Crystal, Symmetry, Theory, Remark, ΔE_mix vs. P-6m2 WMoS4 and P-6m2 WSnS4 [meV atom⁻¹]
hexagonal Mo3SnW4S16, P-6m2, DFT (LDA), doubtful: it includes the strain energy of another functional's geometry, 95.85